{"compound": "substrate-free TiO2 film (tetragonal rutile, P42/mnm) with (110) orientation and 4 layers of cations", "system": "bare slab subjected to a biaxial strain of -2%", "method": "r2SCAN+rVV10", "remark": "not checked against measurements; the k-mesh can miss a band edge", "average ionization potential of the two surfaces [eV]": 7.88, "depth of the conduction band minimum below the vacuum level, averaged over both faces [eV]": 5.33, "computed energy band gap (counting any surface states) [eV]": 2.5}
{"compound": "Ge", "space_group": "Fd-3m", "system": "Sb solute atom at an Ge lattice site, coherent TB on (111),, net charge +1 e", "method": "r2SCAN (VASP)", "remark": "not checked against measurements", "segregation energy at the site closest to the fault plane (negative = bound) [eV]": -0.054}